DFT results

crystal  system  theory  remark  result
a-SiO2 with a surface OH coverage of 4.1 per nm²  hydridodimethylaluminium adsorbed on a full inhibitor layer of (dimethylamino)trimethylsilane (bound by SiMe3(NMe2) + H* → SiC3H9* + C2H7N; 2.8 per nm²), supercell area of 1.45 nm²  ωB97M-V//r2SCAN+rVV10  not checked against measurements; one patch of a glass that a learned potential made; the slab has a lower form  molecular adsorption energy, E(surface + molecule) − E(surface) − E(molecule) -0.92 eV
pristine W(110)  reaction Hf(NMe2)4 → Hf(NMe2)3* + NMe2* (Hf(NMe2)4 = tetrakis(dimethylamido)hafnium) at a full inhibitor layer of (3-aminopropyl)triethoxysilane (bound by APTES → SiC7H18NO2* + C2H5O*; 1.3 per nm²), in-plane cell area 1.48 nm², pressure of the gas 10 Pa  transition-state theory on optB88-vdW//r2SCAN+rVV10  not checked against measurements; a product has no bond to the surface, and might desorb; an unconfirmed saddle; its electronic state is in doubt; the product can fall back, so it assumes a further step that takes 1 s; the reference layer relaxed to a lower form; with estimated vibrations  log10 of the net rate per site in s⁻¹ at 150 °C, ignoring competing reactions -31.2; log10 of the net rate per site in s⁻¹ at 250 °C, ignoring competing reactions -26.6; log10 of the net rate per site in s⁻¹ at 350 °C, ignoring competing reactions -24.5
bare TiN(100) surface  reaction TiI4 → TiI3* + I* at a full inhibitor layer of butanethiol (bound by BuSH → C4H9S* + ½ H2; 5.6 per nm²), less one molecule per cell,, in-plane cell area 1.78 nm², pressure of the gas 10 Pa  transition-state theory on optB88-vdW//r2SCAN+rVV10  not checked against measurements; the inhibitors move aside, over an unknown barrier; the product can fall back, so it assumes a further step that takes 1 s; the reference layer relaxed to a lower form; with estimated vibrations  log10 of the net rate per site in s⁻¹ at 250 °C, ignoring competing reactions -16.5; log10 of the net rate per site in s⁻¹ at 400 °C, ignoring competing reactions -15.9; log10 of the net rate per site in s⁻¹ at 550 °C, ignoring competing reactions -15.4
amorphous HfO2 with 6.7 OH per nm²  reaction O-H* + Mo(NtBu)2(NMe2)2 → O-Mo(NtBu)(NHtBu)(NMe2)2* (Mo(NtBu)2(NMe2)2 = bis(tert-butylimido)bis(dimethylamido)molybdenum), 2.39 nm² cell  r2SCAN+rVV10  this method missed its lab check on barriers; one patch of a glass that a learned potential made  activation barrier from the adsorbed state 0.39 eV; apparent activation energy relative to the separated reactants -1.31 eV
amorphous Si3N4 film surface with NH2 and NH site densities of 4.3 and 4.3 nm⁻², respectively  bis(1-dimethylamino-2-propoxo)copper adsorbed, in-plane cell area 2.33 nm², pressure of the gas 10 Pa  transition-state theory on rev-vdW-DF2//r2SCAN+rVV10  not checked against measurements; one patch of a glass that a learned potential made; the slab has a lower form  log10 of the fractional coverage of physisorbed or chemisorbed intact molecules in equilibrium with the gas at 250 °C, not counting reactions -4.3
pristine Ru(0001)  HfCl4 adsorbed on a full inhibitor layer of octylphosphonic acid (bound by OctPO3H2 → PC8H18O3* + ½ H2; 5.7 per nm²), supercell area of 1.57 nm²  rev-vdW-DF2//r2SCAN+rVV10  not checked against measurements; includes a rearrangement of the surface  molecular adsorption energy, E(surface + molecule) − E(surface) − E(molecule) -0.32 eV
pristine Cu(111)  dicobalt hexacarbonyl tert-butylacetylene adsorbed on a full inhibitor layer of aniline (bound by aniline → C6H6N* + ½ H2; 5.4 per nm²), in-plane cell area 1.48 nm², pressure of the gas 10 Pa  transition-state theory on rev-vdW-DF2//r2SCAN+rVV10  not checked against measurements; with estimated vibrations  log10 of the fractional coverage of physisorbed or chemisorbed intact molecules in equilibrium with the gas at 250 °C, not counting reactions -10.2
Si(100)-(2×1), with one H on each dimer atom, carrying the product of Si-H* + Ru(cymene)(chd) → Si-Ru(cymene)(chd·H)*  reaction Ru(cymene)(chd·H)* + H2 → Ru(chd·H)(H2)* + cymene (with further changes of bonds), in-plane cell area 1.18 nm², pressure of the gas 10 Pa  transition-state theory on optB88-vdW//r2SCAN+rVV10  not checked against measurements; a lower path may exist; the precursor's own reaction is doubtful; with estimated vibrations  base-10 logarithm of the unimolecular rate constant from the adsorbed state in s⁻¹ at 250 °C 0.6
bare cubic TaN(100), distorted  reaction HfCpCl3 → C5H4Cl3Hf* + H* (by C-H scission, with the H going to the surface's N; HfCpCl3 = trichloro(cyclopentadienyl)hafnium), 1.54 nm² cell  r2SCAN+rVV10  this method missed its lab check on barriers; a structure isn't fully relaxed; the ideal slab's distortion is peculiar to this cell  apparent activation energy relative to the separated reactants -2.33 eV
a-Al2O3 with a surface OH coverage of 7.2 per nm²  diethylzinc adsorbed on a full inhibitor layer of (dimethylamino)trimethylsilane (bound by SiMe3(NMe2) + H* → SiC3H9* + C2H7N; 2.7 per nm²), supercell area of 1.11 nm²  optB88-vdW//r2SCAN+rVV10  not checked against measurements; one patch of a glass that a learned potential made; the slab has a lower form  molecular adsorption energy, E(surface + molecule) − E(surface) − E(molecule) -0.88 eV
a-Ta2O5 (4.7 OH nm⁻²) holding the O-Ru(C5H5)* left by the reaction of bis(cyclopentadienyl)ruthenium with O-H*, which releases cyclopentadiene  H2 adsorbed, in-plane cell area 1.27 nm², pressure of the gas 10 Pa  transition-state theory on ωB97M-V//r2SCAN+rVV10  not checked against measurements; a bond of the adsorbed molecule is much longer than in the gas; one patch of a glass that a learned potential made; the reference surface relaxed to a lower form; the slab has a lower form  log10 of the fractional coverage of physisorbed or chemisorbed intact molecules in equilibrium with the gas at 250 °C, not counting reactions -5.8
pristine Mo(110)  MoF6 adsorbed on a full inhibitor layer of pyridine (bound by pyridine → C5H4N* + ½ H2; 4.6 per nm²), supercell area of 1.54 nm²  r2SCAN+rVV10  the adsorbed precursor is ionized, so this holds only at about one per cell  nearest-neighbour distance from the molecule's F to inhibitor H 2.23 Å; h(Mo) of the precursor above the uppermost heavy atom of the unperturbed layer 1.8 Å; total Bader charge of the adsorbed molecule -1.04 e